Ir3V (P63/mmc, No. 194) was studied in AM05, where its density of electronic states g(E) within roughly 0.4 eV on either side of the Fermi level equals 0.485 states/eV per atom.